* ordered Hf0.5Zr0.5O2 in Pc, monoclinic, S_O defect, polar orthorhombic phase, Hf and Zr in alternate (001) planes, charge 0, on the O site with 2 Hf at 2.04 to 2.14 Å and 1 Zr at 2.17 Å, atom: O with 2 Hf at 2.07 to 2.14 Å and 2 Zr at 2.20 to 2.29 Å, 4.2 Å from the defect: r2SCAN meta-GGA QTAIM atomic charge of O in the ground state -1.33 e, change in O Bader charge relative to the perfect crystal 0.01 e
* reaction MoCp2* → Mo(Cp)* + (Cp)* on Mo(111): harmonic transition-state theory on optB88-vdW//rev-vdW-DF2 (remark: the same calculation in rev-vdW-DF2 missed its lab check on barriers) decadic logarithm of the forward rate coefficient in s⁻¹ at 200 °C 8.0, decadic logarithm of the forward rate coefficient in s⁻¹ at 300 °C 8.8, decadic logarithm of the forward rate coefficient in s⁻¹ at 400 °C 9.5, lg(k_rev/s⁻¹) at 300 °C, site-normalised, unit coverages 1.9
* aqueous Al–N hydrolysis (cluster: Al(OH)2(H2O)-NHAl(OH)2(H2O), model for: AlN, reagent: H2O, assisting species: NH3), hydrolysis reaction, 3 additional explicit waters, etchant concentration 1 mol/L: ωB97M-V/C-PCM//B3LYP-D4 (remark: this method missed its lab check; the change with temperature is unreliable; the metal has fewer neighbors than in many solids, so may react far more easily than its film; the metal may hold too few waters; ωB97M-V's barriers on metals are below measured ones; forms with a further bridge, which can be much lower, were left out) decadic logarithm of the Eyring–Polanyi rate per bond in s⁻¹ at 80 °C with etchant at 1 mol dm⁻³ 6.3
* CH3NC* + O* -> CH2NC* + OH* on W (110): RPBE//rev-vdW-DF2 activation energy relative to the separately adsorbed reactants 1.80 eV
* β-Si3N4(0001) with 6.0 NH2 and 6.0 NH per nm², surface N atom (bonded to 2 Si, and to Zn of the adsorbate; 1.4 Å below the adsorbate-free surface's top heavy atom) beside the adsorbed product of the step N-H* + ZnEt2 → N-ZnEt* + C2H6, coverage 0.67 per nm²: r2SCAN on r2SCAN+rVV10 geometries (remark: the product may have lower forms) atoms-in-molecules (AIM) charge on N in the ground state -2.14 e, net Bader charge of the core-ionized nitrogen atom, core-hole charge included -1.63 e
* amorphous SiO2 with a surface Si-CH3 density of 4.1 nm⁻², O atom (in a molecule with no bond to the surface; bonded to H and C; donating an H bond to O) of intact adsorbed CF3COOH, adsorption density 0.69 nm⁻²: HSE06 ΔSCF on r2SCAN+rVV10 geometries (remark: not checked against measurements; one small patch, and a learned potential made the glass) O 1s binding energy shift relative to O bonded to H and C in gas-phase CF3COOH -2.14 eV
* N vacancy with added H near the interface of pseudomorphic Al0.25Ga0.75N on GaN(0001), Ga-face GaN(0001)/Al0.25Ga0.75N, interface no. 1, 1.6 Å on the GaN side: r2SCAN meta-GGA (remark: one site in one model; the passivant doesn't stay bonded at the defect; not checked against measurements) binding energy (positive if bound) relative to interstitial H 5.3 Å into the GaN (Fermi level at the VBM of GaN) 0.82 eV, binding energy (positive if bound) relative to interstitial H 5.3 Å into the GaN (Fermi level at mid-gap of GaN) 0.82 eV
* bare Rh(111), C atom (in C2H6In; bonded to 3 H and In; one of 2 alike) of the adsorbed product of the step InMe3 → InMe2* + Me*, coverage 1.01 per nm²: r2SCAN ΔSCF on r2SCAN+rVV10 geometries (remark: not checked against measurements; the product may have lower forms) ΔBE(C 1s) vs. C bonded to 3 H and In in InMe3(g) (adsorbate-free surface work function added) -1.42 eV, initial-state part of the C 1s shift (relative to C bonded to 3 H and In in gaseous InMe3, after adding the adsorbate-free surface's work function) 0.84 eV, final-state (screening) part of the C 1s shift (relative to C bonded to 3 H and In in gaseous InMe3, after adding the adsorbate-free surface's work function) -2.26 eV
* gas-phase dissociative ionization e⁻ + SiCpCl → SiCp⁺ + Cl + 2 e⁻: CCSD(T)//ωB97X-D3(BJ) (remark: not checked against measurements) thermochemical threshold E_th(0 K) 9.43 eV
* non-crystalline In–Ga–Zn oxide with [In]:[Ga]:[Zn] = 3:1:2, O atom (bonded to 2 In and 1 Ga; 2.76 Å from the defect) at interstitial H (charge +1; as a hydroxyl; nearest metals Zn at 2.5 Å, In at 2.5 Å, Zn at 2.7 Å, In at 2.8 Å and Ga at 3.5 Å): r2SCAN meta-GGA (remark: not checked against measurements; a learned potential made the glass; includes a lasting rearrangement of the glass; without the cell's charged background, about 0.2 eV higher per unit of positive charge; with the core hole its sign may differ) initial-state O 1s core-level shift (CLS) from the mean O binding energy in the defect-free film -0.15 eV, initial-state contribution to the O 1s binding energy shift, referenced to the same atom with no defect present 0.41 eV
* non-crystalline InGaZnO4 formed by cooling at 270 kelvin per picosecond, 15 O atoms (those within 4 Å of the defect) at an O vacancy holding one H (charge +1; as H on metal; the missing O was bonded to 1 In, 1 Ga and 2 Zn; nearest metals Ga at 1.9 Å, Zn at 2.0 Å, In at 2.1 Å, Zn at 2.6 Å and Ga at 3.5 Å): r2SCAN meta-GGA (remark: not checked against measurements; a learned potential made the glass; without the cell's charged background, about 0.2 eV higher per unit of positive charge) mean initial-state O 1s core-level shift (CLS) in binding energy vs. the same atoms without the defect 0.13 eV
* Sc substituting for Al at the Σ5 (310)[001] symmetric tilt grain boundary in L1_2-Al3Sc, one antisite atom per 1.06 nm², at an Al site 2.2 Å from the boundary plane: r2SCAN meta-GGA (remark: not checked against measurements) solute segregation energy, referenced to a substitutional site in bulk Al3Sc (negative values favour segregation) -0.70 eV